Q: What does vdW-DF2 give for SrPt3Si2 (P6/mmm)?
A: The enthalpy of formation is -0.69 eV/atom.

Task: estimate the DFT-PBEsol result for V6CuNi (Pm-3).
Answer: enthalpy of formation -0.07 eV/atom

Task: estimate the AM05 result for In2Al2PSbAs2 (Pm).
Answer: enthalpy of formation -0.23 eV/atom

Task: estimate the PET-OMat-S+D3(BJ) (machine-learned potential) result for Mg2NCl (R-3m).
Answer: enthalpy of formation -1.39 eV/atom

Task: estimate the DFT (r2SCAN) result for LuAlTa2O8 (P2/m).
Answer: enthalpy of formation -3.27 eV/atom

Q: What does DFT-PBEsol give for RbIO3 (R3m)?
A: The enthalpy of formation is -1.07 eV/atom.

Task: estimate the DFT (r2SCAN) result for Zr4O2SbS (P-6m2).
Answer: enthalpy of formation -1.78 eV/atom

Task: estimate the DFT-PBEsol result for Ba2CaTa2O8 (R-3m).
Answer: enthalpy of formation -2.95 eV/atom